DFT results

Compound & Case & Functional & Remark & Result \\
\hline
a Si vacancy near the interface of pseudomorphic Si0.75Ge0.25 on Si(001) & 0.7 Å into the Si from interface 1, at a site bonded to 4 Si & HSE06 & one site in one model; one charge is only metastable; a nearby site is lower; a lower state of another sort isn't counted; this method missed its lab check & vertical level above valence band of Si0.75Ge0.25 (charge +1 to 0) 0.08 eV; relaxation energy after the vertical transition (charge +1 to 0) 0.17 eV; mass-weighted displacement ΔQ between the charge states (+1/0) 5.7 amu^½ Å \\
a Si vacancy near the interface of SiO2 on Si0.75Ge0.25(001) strained to Si & 3.3 Å into the Si0.75Ge0.25 from interface 2, at a site bonded to 1 Ge + 3 Si & HSE06 & one site in one model; one charge is only metastable; the defect moves or rebonds away from this site; a nearby site is lower; a lower state of another sort isn't counted; this method missed its lab check; includes rebonding & vertical level above valence band of Si0.75Ge0.25 (charge 0 to -1) 0.89 eV; vertical level above valence band of Si0.75Ge0.25 (charge -1 to 0) 0.73 eV; mass-weighted displacement ΔQ between the charge states (0/-1) 13.8 amu^½ Å \\
a Si dangling bond (backed by two Ge and one Si) near the interface of HfO2/SiO2 on Si0.75Ge0.25(001) strained to Si & 0.6 Å into the Si0.75Ge0.25 from interface 4, the lower (001) face of Si0.75Ge0.25 against SiO2 & HSE06 & one site in one model; one charge is only metastable; this method failed its lab check on Si and SiC & vertical level above valence band of Si0.75Ge0.25 (charge +1 to 0) 0.07 eV; relaxation energy after the vertical transition (charge +1 to 0) 0.38 eV; mass-weighted displacement ΔQ between the charge states (+1/0) 3.5 amu^½ Å \\